Simulation summary

r2SCANh predicts that orthorhombic Mg₂InSbN₄ in Pmn2₁ has a calculated lowest direct bandgap of 2.22 eV, a volumetric mass density of 5.13 g/cm^3 and an E_compound − E_competing phases of 17 meV per atom. r2SCAN+rVV10 predicts that orthorhombic ordered BaTa₂Se₁.₅S₂.₅ in Pmc2₁ has a bulk modulus B of 79 GPa. r2SCAN+rVV10 predicts that triclinic CrRuO₅ in P-1 has a volume per atom of 13.1 Å3/atom. r2SCAN+U gives rhombohedral Ni₃MnFeGaO₈ in R3m a shear modulus of 79 GPa and a tensile modulus of 208 GPa.